* stannite Cu$_{2}$HgGeS$_{4}$, +1% biaxial strain in the (100) plane: DFT-HSE06 calculated E$_{g}$ 1.17 eV [observed: unstrained Cu2HgGeS4 (high-temperature orthorhombic, Pmn21): band gap 1.6 eV]
* MgIr$_{2}$C$_{6}$ [Cmmm, No. 65]: MACE-MPA-0 (machine-learned potential) (remark: without LO-TO splitting) highest phonon wavenumber at q = 0 (without LO–TO splitting) 855 cm⁻¹
* ReNiSn [F-43m]: PET-OMat-S (machine-learned potential) G$_{H}$ 41.73 GPa, polycrystalline Young's modulus (Hill) 114.5 GPa, C$_{11}$ 207.3 GPa, C$_{12}$ 119.5 GPa, C$_{44}$ 40.35 GPa, Poisson's ratio (Voigt–Reuss–Hill average) 0.372
* NiAuAgIn$_{2}$ [P3m1, No. 156]: LAK average DOS within approximately ±0.2 eV of the Fermi level 0.449 states/eV per atom
* SrCaRh$_{2}$In$_{8}$ [Pmm2, No. 25]: optB88-vdW (remark: doubtful: it includes the strain energy of another functional's geometry) formation energy per atom -0.41 eV atom⁻¹
* Mg$_{2}$Cd$_{3}$S$_{3}$Se$_{2}$ [Imm2, No. 44], +0.5% uniaxial strain along [001]: DFT-HSE06 longest center-to-vertex distance in the Cd coordination polyhedron 2.643 angstrom, average lateral strain -0.201 %
* CoNi$_{3}$Cu$_{4}$ [Cmm2, No. 35]: DFT (LDA) (remark: doubtful: it includes the strain energy of another functional's geometry) formation energy per atom 0.10 eV atom⁻¹
* TiVRh [P2/c, No. 13], at 20 GPa: DFT-r2SCAN average DOS within approximately ±0.4 eV of the Fermi level 0.883 states/eV per atom
* PdTeI$_{2}$ [P2$_{1}$/m, No. 11], +1.5% shear strain between [100] and [010]: rev-vdW-DF2 energy relative to the unstrained structure 0.368 meV atom⁻¹, tangential stress 0.258 GPa
* Hf$_{4}$TiPt$_{3}$ [Cmmm, No. 65]: DFT-r2SCAN average DOS within approximately ±0.2 eV of the Fermi level 1.213 states/eV per atom
* Ti$_{7}$In [Cmmm, No. 65], at 3 GPa: DFT-r2SCAN atomic volume 17.3 Å³/atom
* Sc2GeS4 [Fd-3m], on the lattice of Sc2GeSe4: SevenNet-0 (machine-learned potential) compression modulus 32 GPa
* Y$_{6}$ScInN$_{8}$ [P2/m, No. 10], -1.5% biaxial strain in the (100) plane, other dimensions held: DFT-HSE06 calculated E$_{g}$ 1.42 eV
* Cr2Br7Cl [Cm]: DFT-r2SCAN (remark: doubtful: it includes the strain energy of another functional's geometry) formation energy per atom -0.95 eV atom⁻¹
* RuAl$_{2}$ [I4/mmm, No. 139], +1% uniaxial strain along [001]: DFT-PBEsol energy relative to the unstrained structure 0.888 meV atom⁻¹, longitudinal stress in uniaxial tension (+) or compression (−) 2.096 GPa
* NiCuAl$_{4}$ [C2/m, No. 12]: MACE-MPA-0 (machine-learned potential) G$_{H}$ 31.08 GPa, polycrystalline Young's modulus (Hill) 85.49 GPa, Poisson's ratio (Voigt–Reuss–Hill average) 0.375, polycrystalline longitudinal sound velocity 5.833 km/s, transverse sound velocity v$_{t}$ of the polycrystalline aggregate 2.605 km/s, elastic Debye temperature θ$_{D}$ 363.8 K
* Cr$_{2}$TaNbC$_{4}$ [Cmmm, No. 65]: DFT-PBEsol average DOS within approximately ±0.4 eV of the Fermi level 0.613 states/eV per atom, degree of spin polarisation around E$_{F}$ 40.05 %, largest single-site spin moment (m$_{max}$) 1.711 Bohr magnetons, total-energy difference E − E(ordered P2/m) 57.99 meV atom⁻¹
* InSe [C2/m]: HISS (remark: doubtful: the k-points may have missed a band edge, or a crossing of bands) calculated E$_{g}$ 2.17 eV [observed: InSe (γ, R3m): band gap 1.26 eV (single crystal, 300 K, direct)]
* Pt$_{7}$Ge$_{4}$ [Imm2, No. 44]: DFT-r2SCAN formation energy per atom -0.28 eV atom⁻¹
* Hf$_{2}$Ge [I4/mcm, No. 140]: HISS+SOC average DOS within approximately ±0.2 eV of the Fermi level 0.333 states/eV per atom
* C$_{2}$N$_{4}$O$_{4}$Te$_{3}$ [C2/c, No. 15], +3% uniaxial strain along [100], other dimensions held: HSE06+D3 mean NN distance 1.506 angstrom, min. N–1NN distance 1.226 angstrom, longest center-to-vertex distance in the N coordination polyhedron 1.899 angstrom
* Ge$_{2}$SeTe, two-dimensional crystal: evGW0@PBEsol calculated direct band gap 1.035 eV
* rhombohedral RbLaS2 [R-3m]: DFT-PBEsol C$_{13}$ 24.09 GPa, C$_{33}$ 61.07 GPa, C$_{44}$ 21.94 GPa, Poisson's ratio (Voigt–Reuss–Hill average) 0.261, polycrystalline longitudinal sound velocity 4.207 km/s, transverse sound velocity v$_{t}$ of the polycrystalline aggregate 2.392 km/s
* Sr$_{2}$ZnO$_{2}$I$_{2}$ [C2/m, No. 12]: DFT (LDA) elastic Debye temperature θ$_{D}$ 239.3 K